With TASK, we obtain for a dangling bond of Si3≡C• type near the SiO2/4H-SiC(11-20) interface (site 0.9 Å into 4H-SiC from slab interface 2) (remark: one site in one model; one charge is only metastable; the same calculation in HSE06 failed its lab check) a transition level above valence band of 4H-SiC (+1/0) of -0.24 eV.
Calculations on H at an interstitial site near the interface between (0001)-oriented 4H-SiC and its Al2O3 overlayer (4.8 Å into the 4H-SiC from interface 2, the C face, (000-1), of 4H-SiC against Al2O3, bonded to 1 C + 1 Si at charge +1, bonded to 3 Si at charge -1) with HSE (remark: one site in one model; a metastable level; this method missed its lab check) yield a transition level above valence band of 4H-SiC (+1/0) of 2.37 eV, a transition level below conduction band of 4H-SiC (+1/0) of 0.77 eV, a transition level above valence band of amorphous Al2O3 (+1/0) of 4.91 eV, a transition level below conduction band of amorphous Al2O3 (+1/0) of 0.52 eV, a transition level above valence band of 4H-SiC (0/-1) of 1.19 eV and a transition level below conduction band of 4H-SiC (0/-1) of 1.95 eV.